Calculated properties

LDA + Kubo-Greenwood on PBEsol geometries run on TaC (tantalum carbide) (#225), random substitution of tantalum by silicon, 2.9 per 100 lattice sites, or 6% of the Ta sites, atoms at rest, averaged over directions (remark: not checked against measurements) finished: residual electrical resistivity = 29.3 μΩ cm, ρ_res/c (c = defect concentration) = 10 μΩ cm per % of sites
r2SCAN + Kubo-Greenwood on PBEsol geometries run on Al₃Li intermetallic (#221), chemical (antisite) disorder, long-range order parameter 0.74, where 1 is ordered and 0 random, atoms at rest, averaged over directions (remark: not checked against measurements) finished: residual electrical resistivity = 19.1 μΩ cm
PBEsol + Kubo-Greenwood run on RhSi (Pnma), randomly placed Si atoms on Rh sites, 3.0 per 100 lattice sites, or 6% of the Rh sites, atoms at rest, averaged over directions (remark: not checked against measurements; may be somewhat high, as the method gives the perfect crystal a resistivity too; the host has few or slow carriers, so it may be off severalfold; a cell changed shape, which a film might not allow) finished: residual electrical resistivity = 121 μΩ cm, ρ_res/c (c = defect concentration) = 40 μΩ cm per % of sites
LDA + Kubo-Greenwood on PBEsol geometries run on ScAl (Pm-3m), randomly placed Sc vacancies, 6.1 per 100 lattice sites, or 12% of the Sc sites, atoms at rest, averaged over directions (remark: not checked against measurements) finished: residual electrical resistivity = 104 μΩ cm, ρ_res/c (c = defect concentration) = 17 μΩ cm per % of sites
PBEsol + Kubo-Greenwood run on TaN (tantalum nitride) (#187), random substitution of nitrogen by hydrogen, 2.9 per 100 lattice sites, or 6% of the N sites, atoms at rest, averaged over directions (remark: not checked against measurements; unreliable and perhaps mostly an artifact, as the method gives even the perfect crystal a sizable resistivity; the host has few or slow carriers, so it may be off severalfold) finished: residual electrical resistivity = 522 μΩ cm, ρ_res/c (c = defect concentration) = 180 μΩ cm per % of sites
PBEsol + Kubo-Greenwood run on Ti (#194), boron atoms inserted at random interstitial positions, 12.0 per 100 lattice sites, atoms at rest, averaged over directions (remark: not checked against measurements; the lattice partly rebuilt itself on relaxing; a cell changed shape, which a film might not allow) finished: residual electrical resistivity = 165 μΩ cm, ρ_res/c (c = defect concentration) = 14 μΩ cm per % of sites
PBEsol + Kubo-Greenwood run on ZrN (Fm-3m), randomly placed O atoms on N sites, 2.9 per 100 lattice sites, or 6% of the N sites, atoms at rest, averaged over directions (remark: not checked against measurements) finished: residual electrical resistivity = 8.0 μΩ cm, ρ_res/c (c = defect concentration) = 2.8 μΩ cm per % of sites
r2SCAN + Kubo-Greenwood on PBEsol geometries run on Al3Hf (I4/mmm), randomly placed Hf vacancies, D022 structure, 6.2 per 100 lattice sites, or 25% of the Hf sites, atoms at rest, averaged over directions (remark: not checked against measurements) finished: residual electrical resistivity = 120 μΩ cm, ρ_res/c (c = defect concentration) = 19 μΩ cm per % of sites
LDA + Kubo-Greenwood on PBEsol geometries run on Ru (P63/mmc), randomly placed Si atoms on Ru sites, 3.1 per 100 lattice sites, atoms at rest, averaged over directions (remark: not checked against measurements) finished: residual electrical resistivity = 22.5 μΩ cm, ρ_res/c (c = defect concentration) = 7.2 μΩ cm per % of sites
LDA + Kubo-Greenwood on PBEsol geometries run on NiSi₂ (nickel silicide) (#225), randomly distributed Si vacancies, 5.8 per 100 lattice sites, or 9% of the Si sites, atoms at rest, averaged over directions (remark: not checked against measurements) finished: residual electrical resistivity = 73.0 μΩ cm, ρ_res/c (c = defect concentration) = 13 μΩ cm per % of sites
PBEsol + Kubo-Greenwood run on NiSi (nickel silicide) (#62), random substitution of nickel by silicon, 6.2 per 100 lattice sites, or 12% of the Ni sites, atoms at rest, averaged over directions (remark: not checked against measurements; a cell changed shape, which a film might not allow) finished: residual electrical resistivity = 78.8 μΩ cm, ρ_res/c (c = defect concentration) = 13 μΩ cm per % of sites
r2SCAN + Kubo-Greenwood on PBEsol geometries run on amorphous TiSi2, melt-quenched, atoms at rest (remark: this method missed its lab check on glasses; such Si-rich glasses come out far too low; a learned potential made the glass) finished: residual electrical resistivity = 180 μΩ cm
r2SCAN + Kubo-Greenwood on PBEsol geometries run on Ir (#225), nitrogen atoms inserted at random interstitial positions, 12.0 per 100 lattice sites, atoms at rest, averaged over directions (remark: not checked against measurements) finished: residual electrical resistivity = 47.7 μΩ cm, ρ_res/c (c = defect concentration) = 4.0 μΩ cm per % of sites
PBEsol + Kubo-Greenwood run on amorphous W5Si3, melt-quenched, atoms at rest (remark: the same calculation in r2SCAN missed its lab check on glasses; a learned potential made the glass) finished: residual electrical resistivity = 165 μΩ cm
LDA + Kubo-Greenwood on PBEsol geometries run on RuAl intermetallic (#221), random substitution of aluminum by sulfur, 2.8 per 100 lattice sites, or 6% of the Al sites, atoms at rest, averaged over directions (remark: not checked against measurements) finished: residual electrical resistivity = 9.2 μΩ cm, ρ_res/c (c = defect concentration) = 3.3 μΩ cm per % of sites
LDA + Kubo-Greenwood on PBEsol geometries run on Ni₂Al₃ intermetallic (#164), oxygen atoms inserted at random interstitial positions, 12.0 per 100 lattice sites, begun on the site that a DFT search chose, atoms at rest, averaged over directions (remark: not checked against measurements; the interstitials may not be on their most stable site; another site could change it twofold or more; many interstitials left their starting site; not fully relaxed) finished: residual electrical resistivity = 137 μΩ cm, ρ_res/c (c = defect concentration) = 11 μΩ cm per % of sites
LDA + Kubo-Greenwood on PBEsol geometries run on Al3Ti (I4/mmm), randomly placed Al atoms on Ti sites, D022 structure, 3.1 per 100 lattice sites, or 12% of the Ti sites, atoms at rest, averaged over directions (remark: not checked against measurements) finished: residual electrical resistivity = 82.8 μΩ cm, ρ_res/c (c = defect concentration) = 26 μΩ cm per % of sites
PBEsol + Kubo-Greenwood run on Ni3Si (Pm-3m), randomly placed Ni vacancies, 5.8 per 100 lattice sites, or 8% of the Ni sites, atoms at rest, averaged over directions (remark: not checked against measurements; the extrapolation to zero broadening is over 20% unsure; may be somewhat high, as the method gives the perfect crystal a resistivity too; the host has few or slow carriers, so it may be off severalfold) finished: residual electrical resistivity = 193 μΩ cm, ρ_res/c (c = defect concentration) = 33 μΩ cm per % of sites
r2SCAN + Kubo-Greenwood on PBEsol geometries run on WSi₂ (tungsten silicide) (#139), random substitution of silicon by tungsten, 3.2 per 100 lattice sites, or 5% of the Si sites, atoms at rest, averaged over directions (remark: not checked against measurements; the host has few or slow carriers, so it may be off severalfold; spin-orbit coupling, which is left out, would probably raise it) finished: residual electrical resistivity = 296 μΩ cm, ρ_res/c (c = defect concentration) = 93 μΩ cm per % of sites
PBEsol + Kubo-Greenwood run on Al₃Zr intermetallic (#221), chemical (antisite) disorder, long-range order parameter 0.74, where 1 is ordered and 0 random, atoms at rest, averaged over directions (remark: not checked against measurements) finished: residual electrical resistivity = 107 μΩ cm
LDA + Kubo-Greenwood on PBEsol geometries run on Ti₃Al intermetallic (#194), random substitution of aluminum by titanium, 6.2 per 100 lattice sites, or 25% of the Al sites, atoms at rest, averaged over directions (remark: not checked against measurements; unreliable and perhaps mostly an artifact, as the method gives even the perfect crystal a sizable resistivity; the host has few or slow carriers, so it may be off severalfold) finished: residual electrical resistivity = 149 μΩ cm, ρ_res/c (c = defect concentration) = 24 μΩ cm per % of sites
PBEsol + Kubo-Greenwood run on TiAl (P4/mmm), randomly placed Al vacancies, 2.9 per 100 lattice sites, or 6% of the Al sites, atoms at rest, averaged over directions (remark: not checked against measurements; the extrapolation to zero broadening is over 20% unsure) finished: residual electrical resistivity = 24.5 μΩ cm, ρ_res/c (c = defect concentration) = 8.3 μΩ cm per % of sites
LDA + Kubo-Greenwood on PBEsol geometries run on HfN (hafnium nitride) (#225), random substitution of hafnium by aluminum, 12.0 per 100 lattice sites, or 24% of the Hf sites, atoms at rest, averaged over directions (remark: not checked against measurements) finished: residual electrical resistivity = 71.1 μΩ cm, ρ_res/c (c = defect concentration) = 5.9 μΩ cm per % of sites
r2SCAN + Kubo-Greenwood on PBEsol geometries run on Mo (#229), nitrogen atoms inserted at random interstitial positions, 6.0 per 100 lattice sites, atoms at rest, averaged over directions (remark: not checked against measurements) finished: residual electrical resistivity = 35.9 μΩ cm, ρ_res/c (c = defect concentration) = 6.0 μΩ cm per % of sites
LDA + Kubo-Greenwood on PBEsol geometries run on WC (P-6m2), randomly placed S atoms on C sites, 11.8 per 100 lattice sites, or 24% of the C sites, atoms at rest, averaged over directions (remark: not checked against measurements) finished: residual electrical resistivity = 77.0 μΩ cm, ρ_res/c (c = defect concentration) = 6.5 μΩ cm per % of sites
r2SCAN + Kubo-Greenwood on PBEsol geometries run on a-W₂N, melt-quenched, atoms at rest (remark: this method missed its lab check on glasses; a learned potential made the glass) finished: residual electrical resistivity = 189 μΩ cm
LDA + Kubo-Greenwood on PBEsol geometries run on VSi₂ (vanadium silicide) (#180), randomly distributed substitutional V on Si sites, 3.2 per 100 lattice sites, or 5% of the Si sites, atoms at rest, averaged over directions (remark: not checked against measurements; may be somewhat high, as the method gives the perfect crystal a resistivity too; the host has few or slow carriers, so it may be off severalfold) finished: residual electrical resistivity = 124 μΩ cm, ρ_res/c (c = defect concentration) = 39 μΩ cm per % of sites
PBEsol + Kubo-Greenwood run on Pt2Al3 (P-3m1), randomly placed Al vacancies, 6.0 per 100 lattice sites, or 10% of the Al sites, atoms at rest, averaged over directions (remark: not checked against measurements; spin-orbit coupling, which is left out, would probably raise it) finished: residual electrical resistivity = 45.4 μΩ cm, ρ_res/c (c = defect concentration) = 7.6 μΩ cm per % of sites
PBEsol + Kubo-Greenwood run on amorphous OsAl, melt-quenched, atoms at rest (remark: the same calculation in r2SCAN missed its lab check on glasses; a learned potential made the glass) finished: residual electrical resistivity = 223 μΩ cm
PBEsol + Kubo-Greenwood run on MoSi2 (I4/mmm), randomly placed interstitial H atoms, 5.8 per 100 lattice sites, atoms at rest, averaged over directions (remark: not checked against measurements; the extrapolation to zero broadening is over 20% unsure; may be somewhat high, as the method gives the perfect crystal a resistivity too; the host has few or slow carriers, so it may be off severalfold) finished: residual electrical resistivity = 11.5 μΩ cm, ρ_res/c (c = defect concentration) = 2.0 μΩ cm per % of sites
LDA + Kubo-Greenwood on PBEsol geometries run on amorphous Re2Al, melt-quenched, atoms at rest (remark: the same calculation in r2SCAN missed its lab check on glasses; not fully relaxed; a learned potential made the glass) finished: residual electrical resistivity = 158 μΩ cm
LDA + Kubo-Greenwood on PBEsol geometries run on a-Al₅W, melt-quenched, atoms at rest (remark: the same calculation in r2SCAN missed its lab check on glasses; a learned potential made the glass) finished: residual electrical resistivity = 144 μΩ cm